DFT results

* Fe5Pt2Ni (space group Pbam), neutral Ni vacancy, 32-atom cell, from the pure elements: PBEsol defect formation energy 1.96 eV
* C2HfTa3 (space group P63/mmc), neutral Ta self-interstitial (Ta_{i}), 48-atom cell, from the pure elements: r2SCAN defect formation energy 6.56 eV
* Al6As7Ga (space group I-4m2), neutral As monovacancy (V_{As}) (site 2 of 4), 28-atom cell, from the pure elements: PET-OMat-S (machine-learned potential) defect formation energy 3.49 eV
* GeBi4S7 (space group Cm), neutral Ge-on-S antisite (site 5 of 7), 36-atom cell, from the pure elements: r2SCAN+rVV10 defect formation energy 2.71 eV